Al8 As7 B2 P2 Sb1 [Pm] by r2SCAN => energy of formation -0.34 eV per atom